Compound  Space group  Case  Functional  Remark  Result
B2 CoGa  -  (111) plane strained biaxially by -1.5%  AM05  -  density of states within about 0.2 eV of the Fermi energy 0.678 states/eV per atom; Fermi-surface average of v_F 2.721 10⁵ m/s; E_strain 6.668 meV/atom; average of the two in-plane principal stresses (tension taken as positive) -6.415 GPa
MgMnSTe  P4/mmm  -  MS-B86bl  not the ground state  density of states within about 0.2 eV of the Fermi energy 0.095 states/eV per atom; spin polarization near the Fermi level 11.11 %; maximum atom-resolved spin moment 4.415 μ_B
Nb5Ru  P4/mmm  -  DFT-r2SCAN  -  density of states within about 0.2 eV of the Fermi energy 0.734 states/eV per atom
Tl2LiMnH6  P-3m1  -  DFT (LDA)  -  density of states within about 0.2 eV of the Fermi energy 0.324 states/eV per atom; spin polarization near the Fermi level -95.38 %; maximum atom-resolved spin moment 1.567 μ_B; magnetocrystalline anisotropy K per atom (K > 0 for an easy axis) -0.007 meV/atom; magneto-crystalline anisotropy energy (MAE) per volume (positive values favour an easy axis) -0.106 MJ/m³; orbital moment m_orb of the most strongly magnetic element 0.002 μ_B
Al2GaP2As  Immm  under 10 GPa  DFT (LDA)  -  density of states within about 0.2 eV of the Fermi energy 0.408 states/eV per atom
FeIr2Rh  I-4m2  -  v2-sregTM  -  density of states within about 0.2 eV of the Fermi energy 0.876 states/eV per atom; Fermi-surface average of v_F 3.735 10⁵ m/s; spin polarization near the Fermi level 11.02 %; maximum atom-resolved spin moment 2.827 μ_B
Pb2Ge3C  Cm  lattice fixed to that of Sn2Ge3C  DFT-r2SCAN  -  density of states within about 0.2 eV of the Fermi energy 0.090 states/eV per atom
Ce4Pt3Au  Pmm2  lattice fixed to that of La4Pt3Au  DFT-HSE06  -  density of states within about 0.2 eV of the Fermi energy 0.622 states/eV per atom; spin polarization near the Fermi level 2.89 %; maximum atom-resolved spin moment 1.023 μ_B